Computed values

- Ni2TiZrSi2 [R3m, no. 160], using the ZrTiPt2Si2 cell parameters: DFT-r2SCAN modulus of rigidity (Hill average) 61.17 GPa, isotropic Young's modulus in the Voigt–Reuss–Hill (VRH) scheme 143.1 GPa, single-crystal elastic constant C11 158.1 GPa, single-crystal elastic constant C12 28.81 GPa, single-crystal elastic constant C13 31.72 GPa